Computed values

r2SCAN+rVV10 gives a surface O atom (bonded to 2 Zr, and to Si of the adsorbate; 0.2 Å above the adsorbate-free surface's top heavy atom) beside reacted SiH3Cl (split into SiH3 (on O) and Cl (on Zr)) on bare (-111) surface of monoclinic ZrO2 (adsorbed at a surface density of 0.75 × 10¹⁴ per cm²) (remark: other products may be lower) a shortest O-Zr bond distance of 2.21 Å, an O-Zr bond length (max) of 2.27 Å and a bond length between surface O and adsorbate Si of 1.65 Å.